Simulation summary

crystal	space group	method	remark	formation energy [eV/atom]
CdHgS2	P3m1	PBE+D3	doubtful: it includes the strain energy of another functional's geometry	-0.5
ordered ScAl0.5Ga0.5Sb2	P3m1, #156	PBE	doubtful: it includes the strain energy of another functional's geometry	-0.2
ordered RuGe0.75Si0.25	R3, #146	PBEsol	-	-0.4
Co2SSe	P3m1	LDA	-	-0.3